{"formula": "Cu at the Σ5 (310)[001] symmetric tilt grain boundary in bcc Ta", "case": "substituting for Ta 3.3 Å from the boundary plane, one solute atom per 1.04 nm²", "xc": "r2SCAN", "remark": "this method missed its lab check", "solute binding energy relative to a substitutional site in bulk Ta, negative if bound [eV]": -0.69}